Calculated properties

Q: What does DFT-r2SCAN give for Ca3PBr3 (space group Pm-3m, cubic)?
A: The conduction-band effective mass is 0.43 m0.

Q: What does HISS+SOC give for a 2D slab of β-CuI (space group P-3m1, trigonal) (3L)?
A: The conduction-band effective mass is 0.29 m0.

Q: What does HSE06+D3 give for a 2D slab of SnPtO4 (space group C2/m, monoclinic) (2L)?
A: The conduction-band effective mass is 0.62 m0.

Task: estimate the BLYP+D3(BJ) result for RbZnAuTe2 (space group Cmme, orthorhombic).
Answer: conduction-band effective mass 0.40 m0

Task: estimate the AM05 result for Mg4Ti2SiGeN8 (space group Pm, monoclinic).
Answer: conduction-band effective mass 1.13 m0

Q: What does DFT (LDA) give for LiCdPSe4 (space group I-4, tetragonal)?
A: The conduction-band effective mass is 0.31 m0.

Task: estimate the DFT (LDA) result for a 2D slab of ZnAs2F12 (space group P-1, triclinic) (1 monolayer).
Answer: conduction-band effective mass 0.80 m0

Q: What does rSCAN give for CuAlSTe (space group Cc, monoclinic)?
A: The conduction-band effective mass is 0.18 m0.